| Formula | Symmetry | Theory | Result |
|---|---|---|---|
| AlY₂Li₃S₆ | C2/m, no. 12 | r2SCAN | electron density of states mass 0.98 m_e; effective density of conduction states at 300 K 2.4e+19 per cm³; distance to the next conduction band 0.74 eV; hole mass 1.1 m_e; hole density of states mass 3.3 m_e; effective density of valence states at 300 K 1.5e+20 per cm³ |
| AuRbSe | Cmcm, no. 63 | r²SCAN+rVV10 | electron mass (along c) 0.29 m_e; electron mass (along b) 0.33 m_e; electron mass (along a) 1.1 m_e |
| ScMnCu4In2 | P4/mmm | r2SCAN | magnetisation 0.38 T; spin polarisation at Fermi level -19 % |
| SnGa₂Y₂ | Cmmm, no. 65 | r2SCAN | interband ε2 (3 eV) 16; interband ε2 (5 eV) 8.3 |
| Fe₅V₄Ta | P4/mmm, no. 123 | r2SCAN | interband ε2 (0.5 eV) 90; interband ε2 (0.75 eV) 43; interband ε2 (1 eV) 28; interband ε2 (1.25 eV) 27; interband ε2 (1.5 eV) 25; interband ε2 (2 eV) 17 |
| C₁₄H₈O₄ | P2₁/c, no. 14 | HSE06 | calculated band gap 2.43 eV |
| Ta₂Hg₂F₁₁ | C2/c, no. 15 | r2SCAN | hole mass (at 3° from the normal to the bc plane) 0.098 m_e |
| beta-PtO2 | Pnnm | r2SCAN | electrons per atom (filled shells, Pt 5d) 7.6; band centre from the valence band top (filled shells, Pt 5d) -4.22 eV; electrons per atom (filled shells, O 2p) 4.9; band centre from the valence band top (filled shells, O 2p) -4.61 eV |
| Ni₄Ta₅P₄ | I4/m, no. 87 | r2SCAN | colour CIELAB (L*) 76; colour CIELAB (a*) 0.00; colour CIELAB (b*) 1; colour CIELAB (C*) 1 |
| Rh₂NbZr₆ | C2/m, no. 12 | r2SCAN | electrons per atom (filled shells, Zr 4d) 3.0; band centre from the Fermi level (filled shells, Zr 4d) -1.75 eV; electrons per atom (filled shells, Nb 4d) 4.4; band centre from the Fermi level (filled shells, Nb 4d) -1.31 eV; electrons per atom (filled shells, Rh 4d) 8.3; band centre from the Fermi level (filled shells, Rh 4d) -3.01 eV |
| C₁₅H₁₈O₂ | P1̄, no. 2 | r2SCAN | r2SCAN gap without the coupling 2.77 eV |
| HfSc₂MgO₆ | R3, no. 146 | r2SCAN | cohesive energy with spin-orbit coupling 6.89 eV/atom |
| FeCaSi | P4/nmm, no. 129 | r2SCAN | mean spins with what they induce (Fe) 2.61 μB |
| Pt₉Sc₂Ba | R3̄m, no. 166 | r2SCAN | electrons per atom (filled shells, Ba 5p) 6.0; band centre from the Fermi level (filled shells, Ba 5p) -12.68 eV; electrons per atom (filled shells, Sc 3d) 1.7; band centre from the Fermi level (filled shells, Sc 3d) -2.86 eV; electrons per atom (filled shells, Pt 5d) 9.0; band centre from the Fermi level (filled shells, Pt 5d) -3.40 eV |
| Y5Se6 | C2/m | r²SCAN+rVV10 | elastic constant (C44) 58.9 GPa; elastic constant (C55) 59.5 GPa; elastic constant (C66) 43.5 GPa; elastic constant (C15) -23.9 GPa; elastic constant (C25) 21.8 GPa; elastic constant (C35) -0.9 GPa |
| Nb₂AcRb₃O₈ | P3̄m1, no. 164 | r2SCAN | calculated least direct gap 4.90 eV; calculated band gap with spin-orbit coupling 4.85 eV |